First-principles data

r2SCAN meta-GGA predicts that the N_O defect in a-Ga-Zn-O (Ga/Zn = 1/1) (charge 0, with N bonded to Ga at 1.90 Å, Ga at 1.91 Å, Zn at 2.07 Å, Zn at 2.24 Å) (remark: a learned potential made the glass) has a Bader charge on that N atom of -1.25 e.